amorphous InGaZnO4, O atom (bonded to 1 In and 3 Ga; 2.56 Å from the defect) at interstitial H (charge -1; as H on metal; nearest metals In at 1.8 Å, In at 1.8 Å, Ga at 2.7 Å, Ga at 3.1 Å and In at 3.2 Å) | r2SCAN (remark: such values missed their lab check; a learned potential made the glass; usually not the lowest form at this charge) | ¹⁷O C_Q: 1.90 MHz | EFG asymmetry parameter η: 0.86